Crystal & Space group & Case & Functional & Remark & Result \\
\hline
Nb2SrBa3O9 & P-3m1, #164 & +3% uniaxial strain along [11-20] & r2SCAN & without LO-TO splitting & highest-frequency Γ mode without LO–TO splitting 825 cm^-1 \\
PtMn2Ge & P4/mmm, #123 & -3.6% uniaxial strain along [100], other dimensions held & HSE06 & - & net magnetic moment μ 2.13 μ_B/atom \\